Compound & Symmetry & Theory & Static dielectric constant ε_0 \\
\hline
MgTeS3 & P63 & r2SCAN+rVV10 & 11.9 \\
La4Gd4Cu4ZrTiO20 & P-1 & r2SCAN+U, with HSE06's ε∞ & 26.4 \\
TiGeF6 & Cc & DFT-r2SCAN & 9.1 \\
Be3FeO4 & P-43m & r2SCAN+U, with HSE06's ε∞ & 11.1 \\
NiV2O6 & C2/m & r2SCAN+U, with HSE06's ε∞ & 12.9 \\
Li2AlBTe4 & Pc & B3LYP & 7.8 \\
BiSbOSe2 & C2/m & HSE06+D3 & 35.3 \\
calcite-type TmBO3 & - & DFT-HSE06 & 11.4 \\